DFT results

crystal; symmetry; case; functional; remark; maximum displacement of a host atom from its unrelaxed position [Å]
Zr2Pt3PdSi4; P-4m2; neutral Si interstitial, 40-atom cell; r2SCAN; doubtful: a reported test of magnetic order or of stability may not show what is said of it; 1.575
Ba2CaTaO6; C2/m; neutral Ba interstitial, 30-atom cell; r2SCAN; -; 0.665
rhombohedral Sb3SrZn3; R-3; neutral native Zn interstitial (Zn_i), calculated in a cell of 28 atoms; r2SCAN; -; 0.308
CsAgPSe3; P21/c; neutral Se vacancy (site 2 of 3), 24-atom cell; r2SCAN; -; 0.681
hexagonal Mo2P3; P-6m2; neutral native P interstitial (P_i), calculated in a cell of 35 atoms; r2SCAN; doubtful: the result may have an error that comes from the set-up or the analysis; 1.859
trigonal S3Zr2; P-31c; neutral interstitial Xe atom (Xe_i), calculated in a cell of 40 atoms; r2SCAN; -; 0.430
rhombohedral BaLa2O6Ru; R-3; neutral interstitial H atom (H_i), calculated in a cell of 40 atoms; HSE06; -; 0.499
monoclinic C3Cl4Se2; P2_1/m; neutral Se vacancy (V_Se), calculated in a cell of 36 atoms; r²SCAN+D3(BJ); -; 2.332
MgZn3W4O16; P2; neutral Mg interstitial, 24-atom cell; r2SCAN; -; 0.363
tetragonal NiPd12Sn3; P4/mmm; neutral interstitial N atom (N_i), calculated in a cell of 32 atoms; r2SCAN; -; 0.236
orthorhombic N2PZr4; Cmcm; neutral interstitial He atom (He_i), calculated in a cell of 28 atoms; r2SCAN; -; 0.289
orthorhombic Ni2RhTa; Amm2; neutral interstitial C atom (C_i), calculated in a cell of 32 atoms; r2SCAN; -; 0.207